transition-state theory on rev-vdW-DF2//r2SCAN+rVV10 gives the reaction O-H* + MoO2Cl2 → O-MoO2Cl* + HCl at a full inhibitor layer of trimethoxy(propyl)silane (bound by Si(nPr)(OMe)3 + H* → SiC5H13O2* + CH4O; 2.8 per nm²) on amorphous SiO2 with 4.1 OH/nm² (1.45 nm² periodic slab, gas held at 10 Pa) (remark: not checked against measurements; one patch of a glass that a learned potential made; the slab has a lower form; with estimated vibrations) a base-10 logarithm of the per-site net rate in s⁻¹ at 250 °C, assuming no competing reactions of -12.7, a base-10 logarithm of the per-site net rate in s⁻¹ at 400 °C, assuming no competing reactions of -10.1 and a base-10 logarithm of the per-site net rate in s⁻¹ at 550 °C, assuming no competing reactions of -8.5.